Simulation summary

Calculations on the (100) surface plane of CaAg2SiSe4 [I222, orthorhombic] (film thickness 3.5 Å) with HSE06 yield a computed electronic band gap of 2.8 eV.

With HSE06, we obtain for the (100) surface plane of Co4PtNi8 [C2/m, monoclinic] (film thickness 7.8 Å) a computed electronic band gap of 0.0 eV.

With TPSSh, we obtain for In2TeS5 [P1, triclinic] a computed electronic band gap of 2.6 eV.

With PBEsol, we obtain for the (100) surface plane of CaAuZn3 [I4mm, tetragonal] (film thickness 8.1 Å) a computed electronic band gap of 0.0 eV.

With HSE06, we obtain for the (100) surface of AgCuIn2Te4 [I-42m] (15.8 Å film) a computed electronic band gap of 0.8 eV.

With SCAN, we obtain for K2MgZrS4 [P2/m, monoclinic] a computed electronic band gap of 1.6 eV.

Calculations on SrIr2CuGa4 [R-3m] with r2SCAN yield a computed electronic band gap of 0.0 eV.

With LDA, we obtain for Ir2CuZn [P4mm, tetragonal] a computed electronic band gap of 0.0 eV.

With PBEsol, we obtain for SrCa3Pd4Cu2Ge6 [Cm, monoclinic] a computed electronic band gap of 0.0 eV.

Calculations on the (11-20) surface plane of Mg3TiRh4 [R-3m, rhombohedral] (film thickness 10.9 Å) with HSE06 yield a computed electronic band gap of 0.0 eV.

Calculations on Mg2Co4AsP3 [Amm2, orthorhombic] with HSE06 yield a computed electronic band gap of 0.0 eV.

With HSEsol, we obtain for Na2PtS2 [Immm, orthorhombic] a computed electronic band gap of 1.7 eV.

Calculations on the (110) surface plane of Hg2As3Br [C2/c, monoclinic] (film thickness 12.1 Å) with HISS yield a computed electronic band gap of 1.8 eV.

With OFR2, we obtain for Au2Pd3Sn2 [C2/m, monoclinic] a computed electronic band gap of 0.0 eV.

With HISS, we obtain for the (11-20) surface of CaYPt4Sn2 [P-6m2] (4.5 Å film) a computed electronic band gap of 0.0 eV.

Calculations on MgCdRh8Zn4Ge2 [I4/mmm, tetragonal] with PBEsol yield a computed electronic band gap of 0.0 eV.

Calculations on the (010) surface plane of Mg2Cd2S3Se [Cm, monoclinic] (film thickness 8.2 Å) with HSE06 yield a computed electronic band gap of 3.3 eV.

Calculations on Ti2V2N [P4/mmm, tetragonal] with WC yield a computed electronic band gap of 0.0 eV.

Calculations on the (110) surface plane of BaSr4Ca8 [C2/m, monoclinic] (film thickness 15.5 Å) with HSE12 yield a computed electronic band gap of 0.0 eV.

With HSE06, we obtain for the (001) surface plane of RhPtPd4 [C2/m, monoclinic] (film thickness 8.4 Å) a computed electronic band gap of 0.0 eV.

With PBEsol, we obtain for the (100) surface plane of WCo2Ni [I4/mmm, tetragonal] (film thickness 9.0 Å) a computed electronic band gap of 0.0 eV.

Calculations on the (100) surface plane of Pb2HgS3 [C2/m, monoclinic] (film thickness 6.0 Å) with SCAN+rVV10 yield a computed electronic band gap of 0.3 eV.

Calculations on the (10-10) surface of Zr2NbCN2 [P-3m1] (11.1 Å film) with optB88-vdW yield a computed electronic band gap of 0.0 eV.

In the lab, bulk Au0.5Pt0.5 (alloy) shows a band gap of 0 eV (metallic, no gap). Calculations on the (10-10) surface plane of PtAu [P63/mmc, hexagonal] (film thickness 12.1 Å) with HISS yield a computed electronic band gap of 0.0 eV.